With PBE, we obtain for B2 NiTi [Pm-3m] a D(E) averaged from about 0.2 eV below to about 0.2 eV above EF of 1.389 states/eV per atom and an average vF of 3.387 10⁵ m/s.
Calculations on SrPbTi2O6 [I4mm] with rSCAN (remark: doubtful: it includes the strain energy of another functional's geometry) yield a ΔEf of -3.03 eV per atom.